Computed values

r2SCAN meta-GGA gives LiPd2Tl [I4/mmm] an enthalpy of formation of -0.41 eV atom⁻¹.
r2SCAN+rVV10 gives monoclinic cesium potassium neptunium telluride Cs3KNp2Te6 [C2/m, monoclinic] a net magnetization of 0.00 Bohr magnetons per atom.